## PtPdSi<sub>2</sub> [P2<sub>1</sub>/m]
r²SCAN+rVV10 results
average DOS within approximately ±0.4 eV of the Fermi level: 0.242 states/eV per atom

## ordered Be<sub>4</sub>CuMg<sub>0.5</sub>Cd<sub>0.5</sub> [P-4m2], superlattice period 1 + 1
SCAN results
remark: doubtful
average DOS within approximately ±0.4 eV of the Fermi level: 0.179 states/eV per atom

## LaAgO<sub>2</sub> [R-3m]
PBEsol results
volume per atom: 18.9 Å3/atom

## PtAg<sub>2</sub>Au<sub>2</sub> [P2/m], superlattice period 1 + 1
PBE results
remark: doubtful: it includes the strain energy of another functional's geometry
formation enthalpy: -0.02 eV per atom